Calculated properties

- AlGa2Ta [I-4m2, tetragonal]: SevenNet-l3i5 (machine-learned potential) formation energy -0.27 eV/atom
- In2NaCsSi2 [P4mm, tetragonal]: DFT-PBEsol formation energy 0.03 eV/atom
- Cd3ZnS2Te2 [P3m1]: DFT-r2SCAN formation energy -0.67 eV/atom
- AgPtBa2N [P4/mmm, tetragonal]: DFT-r2SCAN formation energy -0.57 eV/atom
- Mg2ZnTe3 [P63/mcm]: PET-OMAD-S (machine-learned potential) formation energy -0.63 eV/atom
- Li3VTe4 [P-43m]: LAK formation energy -0.69 eV/atom
- WNi2Cu [P4/mmm]: r2SCAN+rVV10 formation energy 0.05 eV/atom
- YKO2 [P6_3/mmc, hexagonal]: optPBE-vdW formation energy -3.03 eV/atom
- InLa2Ge [P4/mmm, tetragonal]: DFT-PBEsol formation energy -0.65 eV/atom
- Ti2HfGeO8 [Cmm2, orthorhombic]: r2SCAN+D3(BJ) formation energy -3.04 eV/atom
- ZnY2C [P6_3/mmc, hexagonal]: DFT-r2SCAN formation energy -0.33 eV/atom
- Tl4O4ClFI2 [Fmm2, orthorhombic]: HSE06+D3(BJ) formation energy -0.76 eV/atom
- RuCuW4Ta4 [Cmmm, orthorhombic]: DFT-r2SCAN formation energy -0.07 eV/atom
- SnHgAg2S4 [I-42m, tetragonal]: DFT (LDA) formation energy -0.31 eV/atom
- Cu3AgLa2 [Pmm2, orthorhombic]: PET-OMat-S (machine-learned potential) formation energy -0.23 eV/atom
- ZnRbSb [P6_3/mmc, hexagonal]: DFT-HSE06 (remark: doubtful: it includes the strain energy of another functional's geometry) formation energy -0.47 eV/atom